First-principles data

r²SCAN+U gives β-copper tetraborate a Λ<sub>50</sub> (r2SCAN+U phonon BTE, 300 K) of 124.9 nm and a relative weight of four-phonon processes in the scattering of heat-conducting phonons at 300 K (r2SCAN+U Boltzmann transport) of 3.8 %.

Eliashberg theory (on r²SCAN's linear response, with PBEsol's spin-orbit correction) predicts that GaSnO<sub>2</sub> (R-3m, rhombohedral) has a λ × mean-squared phonon energy from r2SCAN (SOC correction included, if any) of 227 meV² and an Allen-Dynes logarithmic average frequency ω<sub>ln</sub> (r2SCAN, any SOC correction included) of 15.7 meV.

hybrid DFT (HSE06) predicts that AgIn5Se8 (P-42m) (temperature: 300) has a phonon thermal conductivity in the direction of highest conductivity at 300 K from HSE06 Boltzmann transport calculations of 3.09 W/(m·K), a mean lattice contribution to the thermal conductivity at 300 K with all elements monoisotopic (Boltzmann equation, HSE06) of 2.55 W/(m·K), a fraction of the scattering of heat-carrying phonons arising from four-phonon (4ph) processes in an HSE06 Boltzmann transport calculation at 300 K of 19.0 %, a HSE06 BTE mean free path Λ<sub>50</sub> at 50% thermal conductivity accumulation at 300 K of 68.6 nm, a κ<sub>lat</sub> (a axis, 300 K, HSE06 BTE) of 3.09 W/(m·K) and a b-axis lattice thermal conductivity at 300 K (HSE06, phonon BTE) of 3.09 W/(m·K).

DFT (r2SCAN) gives Cd<sub>11</sub>In (Amm2, orthorhombic) an average volume per atom of 22.4 Å^3/atom.